{"formula": "low-density amorphous structure of InGaZnO₄ at 4.75 grams per cubic centimetre", "case": "O atom (bonded to 2 In and 1 Ga; to 3 In and 1 Ga without the defect; 3.29 Å from the defect) at an O vacancy holding one H (charge +1; as H on metal; the missing O was bonded to 2 In, 1 Ga and 1 Zn; nearest metals Zn at 2.1 Å, Ga at 2.2 Å, In at 2.6 Å, In at 2.7 Å and Ga at 3.3 Å)", "xc": "LAK on r2SCAN geometries", "remark": "such values missed their lab check; a learned potential made the glass", "quadrupole coupling C_Q of ¹⁷O [MHz]": 2.16}